Calculated properties

orthorhombic In3AlP2As2 in No. 38, +1.5% strain applied along the [001] axis by r²SCAN+D3(BJ) -> atomic volume 25.4 Å^3/atom
In5N2P2Sb in R3m by r²SCAN -> lowest ω_opt(Γ) (< 0 if imaginary) 25.30 cm-1
rhombohedral HfTeH2 in No. 160 by PET-OMAD-S (machine-learned potential) -> K0 93 GPa
ScOBr in Imma by r²SCAN -> calculated band gap Eg 3.97 eV